Calculations on Mn migration by the interstitial mechanism in Nb4N3 (I4/mmm) with DFT-r2SCAN yield a Bader charge on Mn in the most stable configuration of -0.97 e, a μ(Mn) in the lowest-energy state of 0 μ_B, a relaxation volume in the lowest-energy state of 12.2 Å^3 and a shortest Mn-Nb distance in the lowest-energy state of 2.21 Å.
With PBEsol on r²SCAN geometries, we obtain for one impact of a neutral 35 eV Ar atom on Cl-covered GaN(0001), θ = 0.75 per top Ga atom (incident along the normal, aimed at a point 0.1 Å from the middle of the widest gap between the top atoms, on a line that passes 0.89 Å from Ga 0.1 Å below the top and 0.96 Å from N 0.7 Å below the top, slab at 0 K) (remark: not checked against measurements; a longer run might end differently; one trajectory, not a mean; too near zero to tell its sign) a ΔE from the pre-impact slab and free projectile to the relaxed slab and everything that left it, at rest of 0.03 eV.
Calculations on dissociative ionization of gaseous HfCl4(C2H4) into HfCl3(C2H4) + Cl⁺ + 2 e⁻ by electron impact with CCSD(T)//ωB97X-D3(BJ) (remark: not checked against measurements) yield a 0 K thermochemical limit for the reaction of 17.11 eV.
Calculations on a gain peak (mostly the umbrella of CH3 bonded to Si) in the infrared difference spectrum (after less before, reacting groups only, field normal to the surface, 20 cm-1 line width) of the step O-H* + SiMe3(NC4H8) → O-SiMe2(NC4H8)* + CH4 on α-cristobalite SiO2(101) with 4.9 single silanols per nm² (1.6 nm² cell) with r²SCAN+rVV10 (remark: not checked against measurements; the product may have lower forms) yield an integrated absorption intensity A gained per cell, as for one IR line of equal height of 22 km/mol.
Calculations on Cr migration by the vacancy mechanism in ZrB2 (P6/mmm) (on Zr's site, paired with a vacancy of Zr) with optB86b-vdW on r²SCAN geometries yield a m_Cr at the TS of 0.9 μ_B.
Calculations on the H_i-W_Hf complex in m-HfO2 (net spin 2 μB at charge +1 and 1 μB at charge 0, in a metastable form at charge +1) with HISS + one-dimensional multiphonon theory with HSE06 coupling (remark: the carrier changes its orbital on the way; one vibration describes it poorly; the host also self-traps holes; such values missed their lab check badly, and real capture can be far faster) yield a direct non-radiative multiphonon capture cross-section for holes at 300 K, defect initially in charge state 0 of 8e-18 cm².
With DFT-PBEsol, we obtain for the band of the antisymmetric deformation of SiH3 bonded to Si (mixed with the antisymmetric deformation of SiH3 bonded to Ge; 2 modes per cell) at the reacting site after the step Si2H6(g) → SiH3* + SiH3* (at two bonded surface atoms (bare Si and bare Ge)) on otherwise H-covered Si(110) (1.3 nm² cell) (remark: not checked against measurements; the product may have lower forms) an IR band intensity per simulation cell (electric field along the surface normal) of 0.3 km/mol.
Calculations on Sc solute at the Σ9 (114)[1-10] STGB in bcc Mo (substituting for Mo, 1.19 solute atoms per nm²) with r²SCAN + Landauer transport (remark: this method missed its lab check on pure metals' clean boundaries; may not be converged) yield a ΔRA relative to the clean boundary of 0.008 fΩ m², an area-normalized resistance of 0.899 fΩ m², an average electron reflection coefficient of 52.5 % and a Landauer conductance per unit cross-sectional area of 0.5840 ×10¹⁵ S/m².
With TASK on r²SCAN+rVV10 geometries, we obtain for a ferroelectric Pca2_1 Hf0.5Zr0.5O2(001) film sandwiched between Mo(110) electrodes under short-circuit conditions (8 cation planes thick, ordered alloy, bcc Mo strained to fit the film, abrupt single-domain model, polarization counted from cubic fluorite, with Pt in place of the metal of the electrode's first plane at its top interface, at the bottom electrode) (remark: the same calculation in r2SCAN+rVV10 missed its lab check; an electrode reconstructed; includes any change in the interface's bonding) a switching-induced shift of the electron injection barrier (P away from minus toward the electrode) of 0.40 eV.
Calculations on P6_3mc GaN with a substitutional B_Ga concentration of 6.1×10²⁰ cm⁻³ (1.39% of Ga sites) (periodic array of neutral dopants, at the undoped r2SCAN lattice, no spin-orbit coupling) with DFT-r2SCAN (remark: not checked against measurements) yield a M_rms·V_cell for dopant scattering of electrons (q = 0.40 Å⁻¹, states 0.65 eV from Ec) of 34 eV Å³.
Calculations on CH3CH(CH3)OH* → CH3C(CH3)OH* + H* on Ru(0001) already carrying 9.8 × 10¹⁴ CO/cm² (1.02 nm² cell) with RPBE//rev-vdW-DF2 (remark: the barrier may be too high, as the path starts above the reactants' lowest state; the barrier may be too low, as DFT didn't follow the whole path; any barrier to entering the layer is left out) yield a transition-state energy relative to the gas-phase reactant of 1.85 eV.
Calculations on the gas-phase dissociation SeMe(NEt2) → Se(NEt2) + CH3 with B2GP-PLYP-D3(BJ)//ωB97X-D3(BJ) (remark: not checked against measurements) yield a BDE at 0 K of 2.09 eV.
With LAK on r²SCAN geometries, we obtain for an O atom (bonded to 1 In and 3 Zn; 3.41 Å from the defect) at an O vacancy holding one H (charge +1; as H on metal; the missing O was bonded to 1 In and 3 Zn; nearest metals Zn at 2.1 Å, Zn at 2.2 Å, Zn at 2.4 Å, In at 2.4 Å and Zn at 3.1 Å) in amorphous oxide of In and Zn in the atomic ratio 1:5 (remark: such values missed their lab check; a learned potential made the glass) a ¹⁷O C_Q of 2.88 MHz.
With DFT-PBEsol, we obtain for a 6-atom Al cluster on the clean TiSi2 (C54) (001) surface (unreacted with the surface) (remark: the same calculation in r2SCAN+rVV10 missed its lab check; a larger cell may hold a lower, longer shape; the thin slab distorts; the surface is metastable, as it has a lower form) a relative energy of the upright or heaped isomer with respect to the flat-lying isomer of 0.24 eV.
With DFT-HSE06, we obtain for an Y_Ge center in α-quartz GeO2 (charge +2, spin 3/2, about C1 symmetry, nucleus: Y with 7 O at 1.98 to 2.81 Å, part of the defect, 3.3 Å from the atom with the most spin) (remark: a lower, rearranged state exists; a state with opposed spins is lower; the ground state is unsure) a Voronoi spin population of the atom of -0.014 electrons, a local s-channel spin population (PAW-sphere projection) of -0.003 electrons, a site-projected net spin of p character (PAW sphere) of -0.006 electrons, an atomic d spin population ρd (PAW sphere) of -0.018 electrons and a f-projected spin magnetization within the atom's PAW sphere of 0.001 electrons.
With LAK on r²SCAN geometries, we obtain for an O atom (bonded to 4 In; 3.84 Å from the defect) at an O vacancy holding two H (charge 0; as two H on metals; the missing O was bonded to 3 In; nearest metals In at 2.0 Å, In at 2.3 Å, In at 2.5 Å, Zn at 2.9 Å and In at 3.4 Å) in amorphous oxide of In and Zn in the atomic ratio 5:1 (remark: such values missed their lab check; a learned potential made the glass) a ¹⁷O C_Q of 2.27 MHz.
Calculations on manganese diffusion via vacancies in RuTi (Pm-3m) (on Ru's site, paired with a vacancy of Ru, rich limits set by the pure elements or spontaneous vacancies, ignoring other compounds) with PBEsol on r²SCAN geometries (remark: the same calculation in r2SCAN missed its lab check; an upper bound; diffusion in real samples may be far faster) yield a Ru-rich activation energy for diffusion via equilibrium vacancies of 6.91 eV and a Ti-rich activation energy for diffusion via equilibrium vacancies of 5.40 eV.
Calculations on a Ga atom (bonded to 4 O; 2.65 Å from the defect) at interstitial H (charge -1; as H on metal; nearest metals Ga at 1.5 Å, Ga at 2.7 Å, Ga at 2.8 Å, Ga at 3.2 Å and Zn at 3.3 Å) in amorphous InGaZnO4 of low density (5.53 g/cm³) with DFT-r2SCAN (remark: such values missed their lab check; a learned potential made the glass; usually not the lowest form at this charge; includes a lasting rearrangement of the glass) yield a ⁷¹Ga quadrupole coupling C_Q (eQV_zz/h) of -21.3 MHz and a ηQ of 0.55.
Calculations on a free-standing Hf0.5Zr0.5O2 slab (parent phase: polar orthorhombic Pca21, orientation: (101), cation layers: 8) (polar axis c, Hf and Zr in alternate planes, at +1.5% biaxial strain, with 1 × (OH⁻ added on the positive face and H⁺ added on the negative face) per 38 Å² cell) with r²SCAN+rVV10 (remark: not checked against measurements) yield an ECN of cation layer 7 from the P+ surface of 6.5 and an ECN of cation layer 8 from the P+ surface of 4.9.
With r²SCAN + T-matrix and Boltzmann transport, we obtain for a F_i center in GaAs (charge +1, no free-carrier scattering, 1e20 defects/cm³) (remark: this method missed its lab check on dopants that give free carriers; the defect's scattering is probably a little low; rough, as an atom is too loosely held to be harmonic; its structure depends on the supercell's size) a drop in κ_lat at T = 300 K of 44 % and a defect-induced thermal resistivity at 300 K of 18 m K/kW.
With rev-vdW-DF2, we obtain for MoF6 on tetragonal MoSi2(112), Si-terminated, precovered with CH3 (6.5 nm⁻²) (1.24 nm² cell) (remark: the surface itself rearranges; the layer rearranges into a higher form than its reference, and a lower one may exist; the layer has a lower arrangement that the search missed; may include a further rebuilding of the surface) a total net Bader charge summed over the adsorbate atoms of -1.20 e, a ΔΦ_ads of 1.27 eV and a wavenumber of the stiffest harmonic adsorbate mode of 653 cm-1.
Calculations on Si–O bond cleavage in Si(OH)2F-OSiH3 (a cluster model of SiO2) by HF2⁻ in aqueous solution (1 further explicit water, etchant at 1 mol/L, associative path) with ωB97M-V/SMD//B3LYP-D4 (remark: this method missed its lab check; with so few waters the barrier may be far off) yield an electronic part (gas phase) of the Gibbs activation barrier at 25 °C of -100.3 kJ mol⁻¹, an implicit-solvent correction to the activation free energy at 25 °C of 68.2 kJ mol⁻¹, a zero-point energy contribution to the Gibbs free energy of activation at 25 °C of 12.7 kJ mol⁻¹, a thermal enthalpy part of the Gibbs energy barrier at 25 °C of -2.0 kJ mol⁻¹ and a ΔG‡ − ΔH‡ at 25 °C (entropic term, −TΔS‡) of 53.0 kJ mol⁻¹.
With r²SCAN ΔSCF on HSE06 geometries, we obtain for an O atom (bonded to 1 Si at 1.65 Å and 2 In at 2.15 to 2.18 Å; 3.9 Å from the defect's centre; 1.5 Å into the amorphous SiO2 from the interface) at an O vacancy with added H (charge +3; 1.8 Å into the amorphous InGaZnO4 from the interface) in a stack of amorphous SiO2 on amorphous InGaZnO4 (remark: atoms' shifts narrowly missed their lab check; one small model of the interface; includes a wider rearrangement of the stack; atoms move off their sites; the passivant doesn't stay bonded at the defect; a lower structure may be missing; includes this model's interface dipole) an O 1s binding energy shift relative to the average inside the defect-free amorphous InGaZnO4 of 2.22 eV.
Calculations on gaseous SiMe3Br (name: bromotrimethylsilane) with binary-encounter-Bethe (BEB) theory on G0W0 levels//ωB97X-D3(BJ) (remark: this method missed its lab check) yield a peak electron-impact total ionization cross section (TICS) of 17.3 Å².